Simulation summary

formula & space group & theory & result \\
\hline
MgPbSe2 & R3m & hybrid DFT (HSE06) & calculated widest gap near the Fermi level 1.017 eV; calculated gap between filled and empty levels 1.017 eV \\
BiSbIn$_{2}$O$_{6}$ & R3, rhombohedral & hybrid DFT (HSE06) & calculated band gap 4.2 eV \\